According to r²SCAN+rVV10, HI/H(1 ML, fcc)/Ru(0001) (associative (non-dissociative) adsorption at 0.99 nm⁻²) has a closest-contact distance between adsorbate I and surface Ru atoms not bonded to each other of 4.12 Å and a largest adsorption-induced change in I-H bond length of 0.008 Å.